Relaxed structures from a DFT study of V on Si's site at the perfect screw dislocation in SiC (F-43m)

They can include metastable forms and reference structures, such as a clean host or a free molecule. Learned potentials proposed many of the starting structures, and made any amorphous part.

The defect in the dipole's cell (C288Si287V, net moment 1 μB), relaxed in r2SCAN:
576
Lattice="16.3671 -15.1168 1.5399 15.8743 15.1168 -1.5401 0 0 12.3218" pbc="T T T"
Si 23.153 7.871 -0.75
C 10.642 7.187 -0.558
C 21.36 7.276 -0.593
Si 10.643 5.303 -0.513
Si 12.423 7.83 -0.457
Si 19.551 10.426 -0.46
C 14.235 4.709 -0.381
C 19.579 4.765 -0.444
Si 16.01 5.359 -0.378
C 16 7.245 -0.409
Si 17.779 7.893 -0.44
C 12.421 9.715 -0.426
C 17.77 9.781 -0.397
Si 14.194 10.366 -0.36
Si 14.262 2.822 -0.274
C 14.176 12.252 -0.249
Si 15.937 12.911 -0.22
C 10.922 -0.393 0.047
Si 31.343 0.307 0.019
C 15.881 14.796 -0.027
Si 4.423 0.369 0.068
C 19.707 -2.808 0.286
Si 10.876 -2.281 0.295
C 4.374 2.249 0.299
Si 27.687 2.782 0.324
C 25.906 2.12 0.412
C 9.127 -2.991 0.522
V 21.565 -2.115 0.479
Si 6.147 2.867 0.505
Si 9.095 -4.819 0.6
C 6.144 4.753 0.586
C 23.409 -5.358 0.684
Si 24.062 5.346 0.691
C 24.065 7.232 0.737
C 7.284 -5.363 0.84
Si 7.94 5.334 0.822
C 7.946 7.221 0.783
Si 25.192 -4.746 0.925
C 22.259 4.784 0.916
Si 9.739 7.825 0.939
C 25.184 -2.82 1.011
Si 22.257 2.924 0.989
Si 20.463 7.907 0.985
C 20.46 9.798 1.034
Si 5.422 -2.137 1.144
C 8.27 -0.463 1.12
C 9.805 2.143 1.076
C 11.552 4.683 1.071
Si 13.331 5.327 1.135
Si 18.684 5.385 1.107
C 13.322 7.214 1.1
C 18.679 7.272 1.083
Si 15.1 7.862 1.133
Si 11.521 10.343 1.101
C 3.65 -2.799 1.201
Si 26.966 -2.25 1.224
C 20.488 2.258 1.202
Si 11.575 2.795 1.179
C 16.908 4.739 1.17
C 15.09 9.748 1.171
Si 16.865 10.398 1.17
C 15.163 2.196 1.303
Si 16.929 2.852 1.275
C 16.838 12.284 1.285
Si 20.474 0.363 1.421
C 26.855 -0.373 1.46
C 18.74 -0.287 1.523
Si 1.753 0.34 1.55
Si 9.947 0.265 1.461
Si 15.222 0.309 1.506
Si 28.657 0.281 1.547
C 13.471 -0.35 1.555
C 5.318 -0.257 1.577
C 15.411 -12.922 1.748
Si 13.516 -2.236 1.746
Si 17.177 -12.266 1.772
C 17.07 -2.831 1.77
Si 18.836 -2.171 1.778
C 28.602 2.163 1.809
Si 3.475 2.875 1.841
C 17.155 -10.379 1.878
Si 13.575 -9.794 1.915
Si 18.931 -9.734 1.942
Si 15.345 -7.257 1.919
C 15.334 -5.37 1.882
Si 17.11 -4.718 1.882
C 11.753 -2.889 1.851
C 11.792 -10.441 1.979
C 13.566 -7.906 1.954
C 18.927 -7.846 1.968
C 20.714 -5.319 2.019
Si 11.763 -4.773 1.957
Si 8.18 -2.25 2.009
Si 9.984 -7.287 2.12
Si 20.71 -7.209 2.067
C 9.985 -5.408 2.12
C 22.607 -2.868 2.149
Si 6.998 0.443 2.107
C 7.053 2.307 2.099
Si 24.981 2.801 2.093
Si 22.523 -4.729 2.182
C 24.979 4.693 2.159
Si 23.155 7.878 2.331
Si 6.377 -4.696 2.443
C 8.859 4.694 2.435
C 26.109 -5.412 2.482
C 6.385 -2.794 2.538
Si 23.123 0.429 2.467
C 23.175 2.298 2.484
Si 8.86 2.802 2.497
Si 21.362 5.393 2.498
C 10.638 7.204 2.524
C 21.362 7.276 2.491
Si 24.34 -2.275 2.627
C 19.581 4.762 2.638
Si 10.645 5.314 2.568
Si 12.421 7.837 2.624
Si 17.777 7.89 2.64
Si 19.549 10.42 2.62
C 27.882 -2.888 2.748
Si 19.593 2.877 2.742
C 14.23 4.704 2.7
Si 16.007 5.355 2.702
C 15.998 7.242 2.671
C 12.413 9.723 2.656
C 17.769 9.777 2.683
Si 14.189 10.37 2.721
Si 2.728 -2.175 2.808
Si 29.643 -2.235 2.848
C 12.48 2.16 2.782
C 17.827 2.229 2.835
Si 14.254 2.816 2.807
C 14.166 12.257 2.834
Si 15.931 12.913 2.863
C 21.44 -0.282 2.976
C 29.596 -0.349 3.036
Si 12.532 0.279 3.044
Si 17.867 0.343 3.033
C 10.73 -0.377 3.132
C 2.63 -0.292 3.057
C 16.122 -0.319 3.074
Si 26.072 0.264 3.133
Si 31.348 0.309 3.081
Si 4.365 0.36 3.141
C 15.868 14.799 3.058
C 18.076 -12.891 3.29
Si 14.502 -12.3 3.322
C 14.415 -2.865 3.303
Si 16.176 -2.205 3.273
C 14.478 -10.412 3.431
Si 16.255 -9.761 3.427
C 18.017 -5.337 3.448
Si 14.438 -4.75 3.414
C 19.779 -2.803 3.383
Si 10.833 -2.253 3.375
C 4.372 2.25 3.38
Si 27.697 2.795 3.414
C 19.828 -10.358 3.49
C 16.246 -7.873 3.46
Si 12.669 -7.285 3.512
Si 18.026 -7.226 3.491
C 12.665 -5.401 3.482
Si 19.801 -4.695 3.511
Si 21.565 -2.163 3.453
C 24.397 -0.471 3.469
C 25.926 2.143 3.515
Si 10.893 -9.808 3.566
Si 21.608 -9.729 3.631
C 10.889 -7.926 3.614
C 21.609 -7.849 3.642
C 9.045 -2.821 3.598
Si 6.136 2.922 3.596
Si 9.065 -4.744 3.677
C 6.139 4.782 3.675
Si 23.406 -7.264 3.815
C 23.419 -5.392 3.78
Si 24.058 5.338 3.77
C 24.062 7.228 3.813
C 7.279 -5.346 3.921
Si 7.943 5.339 3.907
C 7.948 7.222 3.871
Si 25.225 -4.83 4.01
C 22.264 4.751 4.001
Si 9.74 7.823 4.04
C 25.274 -3.001 4.102
Si 22.27 2.863 4.076
Si 20.458 7.905 4.065
C 20.453 9.79 4.116
Si 5.423 -2.158 4.222
C 9.785 2.115 4.179
C 11.546 4.673 4.152
Si 13.328 5.323 4.215
Si 18.682 5.383 4.186
C 13.32 7.211 4.179
C 18.676 7.269 4.162
Si 15.099 7.861 4.212
C 15.091 9.748 4.25
Si 11.519 10.338 4.197
Si 16.866 10.4 4.249
C 3.649 -2.81 4.28
Si 27.011 -2.284 4.311
C 20.497 2.239 4.277
Si 11.565 2.78 4.266
C 16.906 4.738 4.25
C 15.161 2.195 4.38
Si 16.927 2.852 4.354
C 16.841 12.287 4.363
C 27.048 -0.394 4.548
Si 20.542 0.356 4.499
C 13.468 -0.353 4.603
C 5.259 -0.291 4.634
C 18.779 -0.289 4.598
Si 1.75 0.34 4.641
Si 15.217 0.308 4.568
Si 28.741 0.279 4.631
Si 6.979 0.416 4.623
Si 9.9 0.24 4.719
C 15.411 -12.922 4.825
C 17.087 -2.83 4.847
Si 13.511 -2.239 4.814
Si 17.177 -12.267 4.85
C 11.748 -2.896 4.908
Si 18.857 -2.172 4.858
C 28.621 2.163 4.889
Si 3.474 2.876 4.925
C 17.155 -10.38 4.958
Si 13.578 -9.789 4.998
Si 18.931 -9.735 5.021
C 13.569 -7.902 5.037
C 18.924 -7.849 5.048
Si 15.347 -7.255 5.001
C 15.338 -5.368 4.964
Si 11.761 -4.778 5.025
Si 17.114 -4.718 4.963
C 11.799 -10.433 5.065
Si 20.708 -7.216 5.146
C 20.703 -5.33 5.098
C 22.497 -2.832 5.139
C 24.387 -0.475 5.148
Si 9.982 -7.29 5.182
C 9.981 -5.41 5.169
Si 22.494 -4.721 5.236
C 7.043 2.238 5.157
Si 24.961 2.798 5.176
C 24.97 4.692 5.241
Si 8.173 -2.302 5.266
Si 23.153 7.869 5.411
Si 6.366 -4.71 5.532
Si 24.304 -2.305 5.505
C 8.851 4.686 5.516
C 26.109 -5.415 5.6
C 6.366 -2.822 5.641
C 8.262 -0.473 5.607
C 23.164 2.24 5.589
Si 8.84 2.794 5.577
Si 10.644 5.302 5.65
Si 21.359 5.393 5.567
C 10.643 7.185 5.606
C 21.36 7.273 5.566
C 19.581 4.757 5.713
Si 12.423 7.829 5.705
Si 17.778 7.893 5.72
C 12.421 9.714 5.738
Si 19.55 10.426 5.7
Si 19.594 2.871 5.814
C 14.234 4.709 5.78
Si 16.009 5.359 5.782
C 16 7.246 5.752
C 17.77 9.781 5.763
Si 14.194 10.366 5.802
C 27.878 -2.896 5.857
Si 2.734 -2.169 5.887
Si 29.639 -2.239 5.943
C 12.497 2.164 5.862
C 17.826 2.225 5.911
Si 14.26 2.823 5.886
C 14.175 12.251 5.915
Si 15.937 12.911 5.942
Si 26.024 0.241 6.034
C 2.66 -0.285 6.142
C 16.11 -0.319 6.148
C 21.38 -0.293 6.101
Si 12.614 0.279 6.121
Si 17.867 0.339 6.1
Si 23.099 0.417 6.122
C 15.881 14.796 6.135
C 10.921 -0.393 6.208
C 29.594 -0.353 6.15
Si 31.343 0.307 6.181
Si 4.423 0.369 6.229
Si 16.174 -2.205 6.346
C 18.074 -12.89 6.372
Si 14.51 -12.295 6.403
C 14.408 -2.86 6.38
C 14.482 -10.409 6.512
Si 16.257 -9.76 6.508
C 16.247 -7.873 6.541
C 18.016 -5.34 6.53
Si 14.434 -4.748 6.493
C 19.77 -2.81 6.469
Si 10.874 -2.282 6.455
Si 21.543 -2.158 6.54
C 4.374 2.249 6.46
Si 27.687 2.781 6.484
C 19.828 -10.355 6.572
Si 10.887 -9.805 6.647
Si 12.665 -7.281 6.593
Si 18.025 -7.227 6.571
C 12.657 -5.394 6.563
Si 19.797 -4.698 6.593
C 25.906 2.117 6.573
Si 21.608 -9.72 6.722
C 10.881 -7.914 6.695
C 21.609 -7.838 6.727
C 9.126 -2.992 6.683
Si 6.147 2.868 6.666
C 6.144 4.754 6.747
C 23.403 -5.348 6.849
Si 9.094 -4.819 6.761
Si 23.404 -7.242 6.892
Si 24.062 5.346 6.852
C 7.944 7.226 6.944
C 24.065 7.232 6.897
C 7.284 -5.364 7
Si 7.939 5.337 6.983
Si 25.188 -4.746 7.089
Si 22.256 2.924 7.149
C 22.259 4.784 7.076
Si 9.738 7.827 7.1
Si 20.463 7.907 7.144
C 25.168 -2.821 7.173
C 9.805 2.142 7.238
C 11.553 4.682 7.233
C 18.679 7.272 7.241
C 20.46 9.798 7.194
Si 5.422 -2.137 7.305
C 8.27 -0.463 7.281
Si 11.575 2.794 7.34
C 16.907 4.738 7.329
Si 13.331 5.326 7.296
Si 18.683 5.386 7.263
C 13.323 7.213 7.262
Si 15.1 7.861 7.294
C 15.091 9.747 7.333
Si 11.518 10.343 7.263
Si 16.865 10.398 7.331
C 3.65 -2.799 7.362
Si 26.956 -2.252 7.387
C 20.49 2.253 7.359
Si 16.927 2.851 7.433
C 16.838 12.284 7.446
C 15.161 2.195 7.462
C 26.853 -0.375 7.622
Si 9.947 0.265 7.622
Si 20.481 0.363 7.59
C 13.469 -0.351 7.714
C 5.318 -0.256 7.738
C 18.746 -0.291 7.682
Si 1.753 0.34 7.711
Si 15.22 0.309 7.664
Si 28.656 0.28 7.708
C 15.411 -12.922 7.909
Si 17.177 -12.266 7.933
C 17.079 -2.832 7.924
Si 13.515 -2.236 7.905
Si 18.844 -2.174 7.937
C 17.155 -10.379 8.039
C 15.335 -5.37 8.043
Si 17.11 -4.719 8.042
C 11.752 -2.889 8.011
C 28.602 2.162 7.97
Si 3.475 2.876 8.002
C 11.792 -10.442 8.14
Si 13.575 -9.794 8.076
Si 18.931 -9.733 8.103
C 13.566 -7.906 8.115
C 18.926 -7.845 8.13
Si 15.345 -7.257 8.08
Si 11.763 -4.773 8.117
Si 20.709 -7.207 8.229
C 20.706 -5.317 8.182
C 22.504 -2.791 8.238
Si 8.18 -2.25 8.17
Si 9.984 -7.287 8.281
C 9.985 -5.408 8.281
Si 22.497 -4.695 8.325
Si 6.998 0.444 8.267
C 7.053 2.308 8.259
Si 24.98 2.804 8.254
C 24.98 4.696 8.32
Si 23.156 7.88 8.491
C 26.106 -5.409 8.645
Si 6.377 -4.696 8.604
Si 23.117 0.446 8.638
C 23.173 2.31 8.647
C 8.86 4.694 8.595
C 6.385 -2.794 8.699
Si 8.86 2.803 8.658
Si 10.646 5.314 8.729
Si 21.361 5.397 8.657
C 10.638 7.204 8.684
C 21.363 7.279 8.651
Si 24.298 -2.251 8.762
C 19.579 4.769 8.793
C 15.999 7.242 8.832
Si 12.421 7.837 8.784
Si 17.778 7.89 8.8
C 12.414 9.723 8.816
C 17.769 9.776 8.843
Si 19.549 10.42 8.78
C 27.875 -2.889 8.91
C 12.48 2.16 8.942
Si 19.589 2.889 8.893
C 14.231 4.703 8.861
Si 16.008 5.355 8.862
Si 14.19 10.37 8.882
Si 2.729 -2.175 8.969
Si 29.64 -2.236 9.01
C 17.825 2.231 8.991
Si 14.254 2.815 8.968
C 14.166 12.257 8.993
Si 15.931 12.912 9.023
C 29.594 -0.35 9.198
C 2.631 -0.292 9.218
C 16.119 -0.318 9.23
C 21.43 -0.247 9.153
Si 12.532 0.278 9.204
Si 17.863 0.344 9.188
Si 31.346 0.308 9.243
C 15.868 14.798 9.219
C 10.73 -0.377 9.293
Si 26.068 0.266 9.292
Si 4.365 0.36 9.302
Si 16.174 -2.204 9.426
C 18.076 -12.89 9.451
Si 14.502 -12.3 9.483
C 14.414 -2.865 9.46
C 19.762 -2.796 9.544
Si 10.833 -2.252 9.535
C 4.372 2.25 9.541
C 14.478 -10.412 9.592
Si 16.255 -9.761 9.588
C 16.245 -7.873 9.621
C 12.665 -5.401 9.643
C 18.015 -5.335 9.611
Si 14.438 -4.75 9.574
Si 21.522 -2.118 9.619
C 24.389 -0.461 9.631
Si 27.697 2.796 9.574
C 19.828 -10.357 9.651
Si 10.894 -9.807 9.727
Si 12.67 -7.285 9.673
Si 18.025 -7.225 9.652
Si 19.795 -4.688 9.674
C 25.925 2.145 9.676
Si 21.608 -9.727 9.792
C 10.89 -7.925 9.775
C 21.608 -7.846 9.803
Si 9.065 -4.743 9.838
C 9.045 -2.82 9.759
Si 6.136 2.922 9.757
C 6.139 4.782 9.834
C 23.404 -5.365 9.929
Si 24.059 5.342 9.931
Si 23.4 -7.25 9.969
C 7.947 7.227 10.025
C 24.063 7.231 9.974
C 7.279 -5.345 10.082
Si 7.943 5.342 10.064
Si 25.215 -4.819 10.167
C 25.245 -2.99 10.25
Si 22.265 2.877 10.235
C 22.263 4.761 10.162
Si 9.739 7.827 10.197
Si 20.459 7.906 10.227
C 9.785 2.116 10.34
C 11.547 4.673 10.312
Si 18.682 5.386 10.346
C 13.321 7.211 10.339
C 18.677 7.27 10.323
C 20.453 9.791 10.277
C 3.65 -2.81 10.441
Si 5.423 -2.158 10.383
C 20.484 2.274 10.428
Si 11.566 2.78 10.427
C 16.907 4.738 10.411
Si 13.329 5.322 10.376
Si 15.1 7.86 10.373
C 15.091 9.748 10.41
Si 11.519 10.34 10.354
Si 16.867 10.399 10.41
Si 26.998 -2.28 10.467
C 15.162 2.195 10.541
Si 16.927 2.852 10.513
C 16.841 12.287 10.523
Si 20.52 0.405 10.638
C 27.042 -0.392 10.708
Si 15.217 0.307 10.728
C 13.468 -0.354 10.763
C 5.259 -0.291 10.794
C 18.767 -0.277 10.751
Si 1.75 0.34 10.802
Si 28.738 0.279 10.792
Si 6.979 0.416 10.783
Si 9.9 0.24 10.88
C 15.411 -12.922 10.986
Si 17.177 -12.267 11.011
C 17.073 -2.825 11.002
Si 13.511 -2.239 10.974
Si 18.839 -2.162 11.01
C 28.62 2.163 11.05
C 17.154 -10.381 11.119
C 15.336 -5.367 11.126
Si 17.111 -4.713 11.124
C 11.748 -2.895 11.068
Si 3.474 2.875 11.086
C 11.799 -10.432 11.225
Si 13.578 -9.789 11.159
Si 18.93 -9.736 11.183
C 13.569 -7.902 11.198
C 18.923 -7.85 11.21
Si 15.347 -7.254 11.162
Si 11.762 -4.778 11.186
Si 9.983 -7.289 11.342
Si 20.706 -7.217 11.308
C 9.982 -5.409 11.33
C 20.697 -5.331 11.258
C 22.494 -2.827 11.283
C 24.383 -0.463 11.303
C 7.043 2.239 11.317
Si 24.962 2.801 11.336
Si 22.481 -4.717 11.404
Si 8.174 -2.301 11.427
C 24.97 4.695 11.401
Si 6.367 -4.709 11.693
Si 24.305 -2.289 11.681
C 23.163 2.252 11.747
Si 8.84 2.794 11.736
C 8.851 4.687 11.674
Si 21.359 5.397 11.73
C 26.107 -5.41 11.754
C 6.367 -2.822 11.802
C 8.263 -0.472 11.768
C 27.876 -2.894 12.011
Si 2.734 -2.17 12.047
C 12.498 2.164 12.024
Si 19.59 2.882 11.976
Si 29.639 -2.238 12.101
C 17.825 2.23 12.074
C 21.344 -0.214 12.198
Si 26.023 0.246 12.196
C 29.594 -0.353 12.31
C 2.661 -0.286 12.302
C 16.108 -0.317 12.31
Si 12.616 0.279 12.282
Si 17.862 0.343 12.259
Si 23.087 0.426 12.268
C 18.074 -12.89 12.533
C 14.406 -2.86 12.542
Si 16.171 -2.203 12.508
Si 14.51 -12.295 12.564
C 14.482 -10.409 12.673
C 19.828 -10.356 12.732
Si 16.257 -9.76 12.669
C 16.247 -7.873 12.702
Si 18.025 -7.227 12.733
C 12.657 -5.394 12.724
C 18.015 -5.34 12.692
Si 14.433 -4.747 12.655
Si 10.888 -9.803 12.808
Si 12.666 -7.281 12.753
Si 19.799 -4.693 12.75
Si 21.608 -9.721 12.882
C 10.881 -7.913 12.856
C 21.61 -7.839 12.887
Si 23.407 -7.246 13.05
